DFT results

Crystal	Symmetry	System	Method	Result
HfNi4P4TiZr	Pm, No. 6	-	r²SCAN	formation energy per atom -1.04 eV/atom
NiTi3	Cmcm, No. 63	(0 0 1) slab, thickness t = 4.1 Å	HSE12s	mean density of states in a window of roughly ±0.2 eV centred on EF 1.220 states/eV per atom